First-principles data

crystal; space group; functional; magnetic moment [μB per atom]
CrFeZnO4; #74; r2SCAN+U; 0.29